PBE0 gives an Al_B-N_B pair in hexagonal boron nitride (remark: N_B(+2) may not be converged) an E_bind for (Al_B-N_B)^{2+} from Al_B^{0} + N_B^{2+} (positive means attraction) of 0.95 eV.

PBE0 gives a Ba_Hf-F_i pair in monoclinic hafnium oxide [P21/c] (remark: Ba_Hf–F_i can rearrange into a lower defect; the host may rearrange around Ba_Hf(0); the host may rearrange around F_i(0); F_i can rearrange into a lower defect) an E_bind for (Ba_Hf-F_i)^{0} from Ba_Hf^{0} + F_i^{0} (positive means attraction) of 1.50 eV.

r2SCAN predicts that a C_O-K_i pair in quartz (silica) [P3221] has an E_bind for (C_O-K_i)^{+} from C_O^{0} + K_i^{+} (positive means attraction) of 0.22 eV, an E_bind for (C_O-K_i)^{0} from C_O^{-} + K_i^{+} (positive means attraction) of 1.86 eV and an E_bind for (C_O-K_i)^{-} from C_O^{2-} + K_i^{+} (positive means attraction) of 3.36 eV.

HSE06 predicts that a Ge_Zr-O_i pair in monoclinic zirconia has an E_bind for Fermi level at the host's own trapped hole's level (positive means attraction) of 0.14 eV, an E_bind for Fermi level in the middle of the gap (positive means attraction) of 0.39 eV, an E_bind for Fermi level at the conduction band minimum (positive means attraction) of -0.18 eV and an E_bind for neutral defects (positive means attraction) of 0.48 eV.